Calculated properties

## Si(100)-(2×1) surface with every surface dimer terminated by one H per atom, etch step (*Si)2(*SiH)SiH + NH3(g) → (*Si)2SiH(NH2) + *SiH2 (NH3 breaking the Si-Si dimer bond), periodic surface cell, 1.18 nm² in area
r2SCAN+rVV10 results
ΔE_ZPE for the barrier measured from the adsorbed state: 0.03 eV
zero-point energy correction to the transition-state energy, relative to the separated reactants: 0.09 eV
zero-point correction to the adsorption energy before reaction: 0.06 eV
ΔZPE of reaction (separated reactants → product): -0.03 eV

## F-covered SiO2(0001) (α-quartz, 9.7 F/nm²), etch step (*O)2SiF2 + H2O(g) → (*O)SiF2(OH) + *OH (H2O breaking the Si-O back bond), simulation box with 1.44 nm² in-plane area
r2SCAN+rVV10 results
zero-point vibrational energy (ZPVE) correction to the barrier height from the adsorbed state: -0.06 eV
ZPE correction to the transition-state energy relative to the separated reactants: 0.01 eV
ZPE correction to the reactant adsorption energy: 0.07 eV
ΔZPE of reaction, from isolated reactants to product: 0.09 eV

## H-covered Si(001)-2×1, reaction AsH3(g) + H* → AsH2* + H2(g) (exchange with a surface group; the two bonds swap partners) at a surface Ge atom next to Si, 2.36 nm² cell
r2SCAN+rVV10 results
ZPE(TS) − ZPE(adsorbed state): -0.06 eV
zero-point energy correction to the transition-state energy relative to the separated reactants: -0.03 eV
zero-point energy correction to the adsorption energy before reaction: 0.03 eV
ΔE_ZPE of the overall reaction, from separated reactants to separated products: -0.09 eV